* triclinic CsLiFe2Cl6 (cesium lithium iron chloride) (space group P1): HSE06 largest magnitude of the magnetisation integrated over one Fe-centred atomic sphere 3.49 μ_B
* orthorhombic Sc-Hf-Ir compound Sc2HfIr (space group Cmcm): r2SCAN Sc 3d PDOS at EF (states/eV/Sc atom) 0.69, Hf 5d PDOS at EF (states/eV/Hf atom) 0.87, Ir 5d PDOS at EF (states/eV/Ir atom) 0.23
* rhombohedral RbNa2PuI6 (rubidium sodium plutonium iodide) (space group R3): r2SCAN+rVV10 first-neighbor distance r(Pu–I) 3.11 Å, first-neighbor distance r(Na–I) 3.14 Å, first-neighbor distance r(Rb–I) 3.51 Å
* tetragonal CuGa2Se4 (copper gallium selenide) (space group P-42m): r2SCAN average net Bader charge per Cu atom 0.49 e, average net Bader charge per Ga atom 1.06 e, average net Bader charge per Se atom -0.65 e